DFT results

Mo(cyclo[CCHCHCHCHCH])(C6H6) adsorbed on Mo/N-terminated β-Mo2N(001) by RPBE//rev-vdW-DF2 (remark: the same calculation in rev-vdW-DF2 missed its lab check) → formation energy (against Mo(s), CH4(g) and H2(g)) 14.64 eV